First-principles data

trigonal BaMg$_{5}$Bi$_{4}$ [P-3m1]
functional: GW (G0W0@r2SCAN)
computed energy gap: 0.8 eV

orthorhombic Bi$_{2}$CuScS$_{5}$ [Cmc2$_{1}$]
functional: r2SCAN with spin–orbit coupling
valence-band spin splitting: 0.00 meV
valence-band linear Rashba/Dresselhaus spin-splitting coefficient: 0.05 eV Å
magnitude of the conduction-band spin splitting: 53 meV
conduction-band spin-splitting constant α: 0.66 eV Å

monoclinic MgP$_{3}$O$_{9}$ [Cc]
functional: HSE06
computed energy gap: 1.3 eV

monoclinic Ba$_{2}$Ta$_{6}$O$_{15}$(TeO$_{3}$)$_{2}$ [C2/m]
functional: r2SCAN
energy separation between the two highest valence bands: 0.02 eV

C3H5F5N2Ti [P-1]
functional: r2SCAN+rVV10
shortest N–H distance: 1.02 Å
shortest C–H distance: 1.07 Å
shortest Ti–F distance: 1.81 Å
shortest H–F distance: 1.84 Å

tetragonal Cs$_{2}$CdCl$_{2}$F$_{2}$ [I4/mmm]
functional: r2SCAN+rVV10 shifted to the HSE06 gap
direct absorption onset at α = 1 μm⁻¹: 5.63 eV
computed absorption onset energy minus bandgap: 0.28 eV
direct absorption onset at α = 10 μm⁻¹: 6.49 eV
589 nm absorption coefficient due to k-conserving transitions: 0.00 per μm
maximum theoretical PV efficiency for a 0.5-micrometer-thick absorber (direct absorption only): 0.0 %

triclinic C$_{2}$H$_{6}$AuO$_{2}$PS$_{2}$ [P-1]
functional: r2SCAN+rVV10
average partial charge on gold by Bader partitioning: 0.14 e
average partial charge on hydrogen by Bader partitioning: 0.07 e
average partial charge on carbon by Bader partitioning: 0.39 e
average partial charge on phosphorus by Bader partitioning: 2.70 e
average partial charge on oxygen by Bader partitioning: -1.36 e
average partial charge on sulfur by Bader partitioning: -0.65 e

monoclinic Au$_{3}$SnP$_{7}$ [P2$_{1}$/m]
functional: r2SCAN
density of states effective mass for electrons: 0.66 m_0
N$_{c}$ at 300 K: 1.4e+19 per cm³
energy difference between the first and second conduction bands: 0.42 eV
valence-band hole effective mass: 0.40 m_0
hole DOS effective mass: 0.80 m_0
valence band effective density of states N$_{v}$ at 300 K: 1.8e+19 per cm³